{"formula": "Cd4ZnSe5", "sg": "R3m", "xc": "r2SCAN+rVV10", "me* [m0]": 0.11}
{"formula": "CsScNpSe5", "sg": "Cmcm", "xc": "r2SCAN+rVV10", "distance to the convex hull [meV/atom]": 0.0, "E_coh [eV per atom]": 4.53, "calculated density [g/cc]": 5.88, "formation energy with SOC [eV per atom]": -1.593}
{"formula": "CuV2Te4", "sg": "Pm", "xc": "r²SCAN", "remark": "metallic, and in good metals electrons carry most of the heat", "B/G": 2.16, "longitudinal wave speed cL [km/s]": 3.58, "transverse elastic wave velocity vt [km/s]": 1.92, "Debye-averaged speed of sound [km/s]": 2.14, "TD [K]": 218, "κ_min [W m⁻¹ K⁻¹]": 0.48}
{"formula": "Rb6IBr2Cl3", "sg": "C2/m", "xc": "r2SCAN+rVV10 shifted to the HSE06 gap", "refractive index n (λ → ∞)": 1.60, "electronic part of the relative permittivity (εel)": 2.56, "refractive index at 589 nm": 1.62, "Δn(λ → ∞)": 0.003, "birefringence Δn at 589 nm": 0.003, "reciprocal dispersive power": 38}
{"formula": "TiMo3N4", "sg": "Pm-3m", "xc": "r²SCAN", "Ti 3d projected DOS at the Fermi level (states/eV per Ti atom)": 0.65, "Mo 4d projected DOS at the Fermi level (states/eV per Mo atom)": 0.97, "N 2p projected DOS at the Fermi level (states/eV per N atom)": 0.17}
{"formula": "BaCu2AlSe4", "sg": "I222", "xc": "r2SCAN+rVV10", "maximum ρλ over the transport axes [×10⁻¹⁶ Ω m²]": 57.4}
{"formula": "Ti2GaC", "sg": "R3m", "xc": "r²SCAN", "main component Vzz of the EFG tensor at Ga [×10²¹ V/m²]": -15.0, "ηQ(Ga)": 0.00, "magnitude of the Ga quadrupole coupling constant [MHz]": 62.2, "highest Ga NQR frequency [MHz]": 31.1, "main component Vzz of the EFG tensor at C [×10²¹ V/m²]": 0.38, "ηQ(C)": 0.00}
{"formula": "Y2Pd2Sn", "sg": "Immm", "xc": "r²SCAN", "main component Vzz of the EFG tensor at Sn [×10²¹ V/m²]": -1.85, "ηQ(Sn)": 0.84}